First-principles data

Task: estimate the HSE06 (on a learned potential's structures, which DFT didn't relax again where its forces were small, with any size correction from that potential's own relaxations, and in HSE06's lattice) result for B1 H10 Li4 N3 (#199).
Answer: HSE06 migration energy for three-dimensional vacancy-mediated Li diffusion 0.40 eV